Q: What does MACE-MPA-0 (machine-learned potential) give for tetragonal Ba2IrScO6 (I4/mmm, #139)?
A: The mean atomic volume is 14.0 Å^3/atom.

Q: What does MACE-MPA-0 (machine-learned potential) give for trigonal Sn3Bi2Se6 (P-31m, #162)?
A: The isotropic shear modulus μ (Hill approximation) is 15.78 GPa, the Young's modulus (Voigt–Reuss–Hill average) is 41.32 GPa, the second-order elastic constant C11 is 51.78 GPa, the second-order elastic constant C12 is 26.94 GPa, the second-order elastic constant C13 is 26.33 GPa and the second-order elastic constant C33 is 63.85 GPa.